Computed values

Q: What does harmonic transition-state theory on optB88-vdW//rev-vdW-DF2 give for the reaction SiClOH* → SiOH* + Cl* on Si-terminated tetragonal WSi2(112) (remark: the same calculation in rev-vdW-DF2 missed its lab check on barriers)?
A: The log10 of the forward rate constant in s⁻¹ at 200 °C is 8.9, the log10 of the forward rate constant in s⁻¹ at 300 °C is 9.6 and the log10 of the forward rate constant in s⁻¹ at 400 °C is 10.1.

Q: What does transition-state theory on ωB97M-V//r2SCAN+rVV10 give for the reaction [C4H10O3Si]H* + MoO2Cl2 → [C4H10O3Si]MoO2Cl* + HCl at a full inhibitor layer of butyltrihydroxysilane (bound by Si(nBu)(OH)3 + NH2* → SiC4H11O3* + NH3; 3.4 per nm²) on amorphous Si3N4 with 4.3×10¹⁴ cm⁻² NH2 and 4.3×10¹⁴ cm⁻² NH (1.16 nm² supercell, gas pressure 10 Pa) (remark: not checked against measurements; an unconfirmed saddle; its edge-sharing tetrahedra may be unusually reactive; one patch of a glass that a learned potential made; the slab has a lower form; with estimated vibrations)?
A: The Arrhenius parameter Ea for the rate constant from the adsorbed state at 400 °C is 0.74 eV, the log10(k/s⁻¹) from the adsorbed state at 400 °C is 7.7 and the log10 of the reaction probability per surface collision at 400 °C is -5.2.